{"formula": "monoclinic Hf2PtSe3Te3", "sg": "Cm, no. 8", "case": "ultrathin sheet, number of layers: 1", "xc": "vdW-DF2", "remark": "doubtful: it includes the strain energy of another functional's geometry", "formation energy from the elements [eV atom⁻¹]": -0.66}
{"formula": "hexagonal Y4SnN2S", "sg": "P-6m2, no. 187", "case": "neutral vacant nitrogen site (VN), 32 atoms/cell", "xc": "mBEEF", "DOS within ~0.4 eV of EF [states/eV per atom]": 0.384}
{"formula": "Zr2Ir2NiCuAl2", "sg": "P-4m2", "xc": "SevenNet-0 (machine-learned potential)", "formation energy from the elements [eV atom⁻¹]": -0.73}
{"formula": "monoclinic WAs2", "sg": "C2/m, no. 12", "case": "(010) facet, 8.2 Å thick film", "xc": "r2SCAN", "calculated band gap [eV]": 0.00}
{"formula": "rhombohedral KZrTe2", "sg": "R3m, no. 160", "xc": "PBEsol", "remark": "without LO-TO splitting", "top zone-centre optical mode [1/cm]": 226}
{"formula": "CdZn7O8", "sg": "P3m1", "case": "neutral O interstitial, 48-atom cell", "xc": "HISS", "calculated widest band gap in the vicinity of the Fermi level [eV]": 2.682, "calculated electronic gap between occupied and empty levels [eV]": 2.682}
{"formula": "monoclinic Cu5Ge", "sg": "C2/m, no. 12", "case": "(100) facet, 3.8 Å thick film", "xc": "r2SCAN", "avg. NN distance rNN [Å]": 2.426, "film thickness t from the outermost nuclear positions [Å]": 2.370, "smallest interatomic separation [Å]": 2.370}
{"formula": "orthorhombic Y3Sc4N7", "sg": "Imm2, no. 44", "case": "carbon substituting for nitrogen (CN) (site 3 of 7), 1/14 substitution", "xc": "PET-OMat-S (machine-learned potential)", "substitution energy E_sub [eV]": 3.60}
{"formula": "rhombohedral SrTl2O2", "sg": "R-3m, no. 166", "case": "ultrathin sheet, 2L", "xc": "HSE06+D3", "cleavage energy [J m-2]": 0.25}
{"formula": "hexagonal Pt2B", "sg": "P63/mmc, no. 194", "case": "(10-11) facet, 4.9 Å thick film", "xc": "r2SCAN", "surface energy σ [J m-2]": 1.08}
{"formula": "orthorhombic ordered In2Si0.5Ge0.5STe2", "sg": "Amm2, no. 38", "xc": "PBEsol", "formation energy from the elements [eV atom⁻¹]": -0.19}
{"formula": "trigonal Ca2IrZn6", "sg": "P-3m1, no. 164", "xc": "LDA", "remark": "doubtful", "DOS within ~0.2 eV of EF [states/eV per atom]": 0.337}